Computed values

Q: What does DFT-PBEsol give for the (11-20) surface of Sc4SnBiN2 (P-6m2) (8.3 Å film)?
A: The workfunction is 3.51 eV.

Q: What does mBEEF give for the (11-20) surface of KLaS2 (R-3m) (12.7 Å film) (remark: doubtful: it includes the strain energy of another functional's geometry)?
A: The surface formation energy is 0.66 J m-2.